## WC-type NbN, r2SCAN structure
r2SCAN meta-GGA results
average carrier speed at the Fermi level: 3.09 ×10⁵ m/s

## hydroxylated monoclinic ZrO$_{2}$($\bar{1}$11) facet bearing 4.5 bridging OH groups per square nanometer, tetrakis(dimethylamido)zirconium adsorbed on a full inhibitor layer of (dimethylamino)trimethylsilane (bound by SiMe3(NMe2) + H* → SiC3H9* + C2H7N; 3.0 per nm²), 1.33 nm² cell
transition-state theory on optB88-vdW//r2SCAN+rVV10 results
remark: not checked against measurements; with estimated vibrations
log10(k$_{des}$/s⁻¹) for molecular desorption at 150 °C: 9.2
log10(k$_{des}$/s⁻¹) for molecular desorption at 250 °C: 11.1
log10(k$_{des}$/s⁻¹) for molecular desorption at 350 °C: 12.3

## La-substituted Al$_{0.75}$Sc$_{0.25}$N in the layered hexagonal phase, kept flat, with La at 16.7% cation-site occupancy, clamped to the wurtzite phase's (0001) plane at -2% biaxial strain, one quasi-random Al28Sc12La8N48 cell
DFT-LDA results
remark: not checked against measurements
total energy relative to the wurtzite-structure film: 366.9 meV per formula unit

## SiOCH model surface of methylated a-SiO$_{2}$ (2.8 Si-CH$_{3}$/nm², 1.4 OH/nm²), phenylphosphonic acid adsorbed, 1.45 nm² cell, gas at 10 Pa
transition-state theory on optB88-vdW//r2SCAN+rVV10 results
remark: not checked against measurements; one patch of a glass that a learned potential made; the slab may have a lower form
log10 of the equilibrium fractional coverage by the intact molecule at 250 °C, ignoring reactions: -0.4

## amorphous InGaZnO4 of low density (5.24 g/cm³), O vacancy (charge +1; the missing O was bonded to 2 Ga and 1 Zn; nearest metals Ga at 1.8 Å, Ga at 1.8 Å, Zn at 2.2 Å, Ga at 3.2 Å and In at 3.4 Å)
LAK on r2SCAN geometries results
remark: not checked against measurements; a learned potential made the glass; this form is never the stable one in HSE06
root-mean-square width of the entire electron spin resonance spectrum arising from indium, gallium and hydrogen hyperfine interactions: 41.9 mT
standard deviation of the complete electron paramagnetic resonance line shape from hyperfine coupling to all indium, gallium and hydrogen nuclei but the single largest contributor: 24.8 mT
participation ratio P of the spin distribution (~170-atom cell, whole cell = 1): 0.059

## gaseous TeO(OH)2, name: dihydroxooxotellurium
binary-encounter-Bethe (BEB) theory on Hartree-Fock orbitals with an ωB97M-V threshold results
remark: not checked against measurements
σ$_{ion}$ (total, electron impact, 100 eV): 8.49 Å²
σ$_{ion}$ (total, electron impact, 200 eV): 7.15 Å²
σ$_{ion}$ (total, electron impact, 500 eV): 4.40 Å²
σ$_{ion}$ (total, electron impact, 1000 eV): 2.72 Å²

## single Ta adatom on Si(111), with one CH3 on each top Si atom, unreacted with the surface
rev-vdW-DF2 results
remark: the same calculation in r2SCAN+rVV10 missed its lab check; may include a change of the surface itself; rests on an intact structure that is metastable against reacting with the surface; a lower structure may have been missed
E$_{bind}$ vs. free atom (> 0 if bound): 0.19 eV

## CoCp2 adsorbed on fluorinated monoclinic HfO2(001), with 7.6 bridging F per nm², coverage 0.95 per nm², intact
ωB97M-V//r2SCAN+rVV10 results
remark: not checked against measurements; one of several forms of this termination; the surface is metastable, as it has a lower form
adsorption energy, negative when adsorption is favourable: -0.97 eV

## the reaction SiH3SiH2SiH2* → SiH2SiH2* + SiH3* on Ru/Si-terminated CsCl-type RuSi(110)
optB88-vdW//rev-vdW-DF2 results
remark: not checked against measurements; an adsorbate has partly split; a bond is so stretched that an adsorbate may be little more than its pieces
reaction energy for separately adsorbed reactants and products: 0.03 eV

## In-Ga-Zn oxide (amorphous, 1:1:4 metal atomic ratio), O atom (bonded to 1 Ga and 2 Zn; 3.30 Å from the defect) at interstitial H (charge -1; as a hydroxyl; nearest metals Zn at 2.2 Å, Zn at 2.4 Å, Zn at 2.4 Å, Ga at 2.6 Å and In at 2.9 Å)
HSE06 on r2SCAN geometries results
remark: such values missed their lab check; a learned potential made the glass; it may ionize in a larger cell; metals trap two of the electrons, and in HSE06 such forms are almost never as stable as charge +1; the sign means little, as η is near 1
NQCC C_Q for ¹⁷O: 4.03 MHz

## Os_Mo in free-standing monolayer 2H-MoS$_{2}$
HSE06 hybrid DFT results
remark: a hybrid suits the metal reservoir poorly; a lower bound, as the guest's own compounds aren't counted; not checked against measurements
neutral defect formation energy under Mo-rich conditions, with μ_Os referenced to hcp Os: 3.30 eV
neutral defect formation energy under S-rich conditions, with μ_Os referenced to hcp Os: 0.38 eV

## clean (100) surface of MgO, C atom (bonded to H, N and 2 C; one of 2 alike) of intact adsorbed SiH3(NiPr2), coverage 0.71 per nm²
HSE06 ΔSCF on r2SCAN+rVV10 geometries results
remark: not checked against measurements
core-level C 1s binding-energy shift (relative to C bonded to H, N and 2 C in gaseous SiH3(NiPr2)): -1.61 eV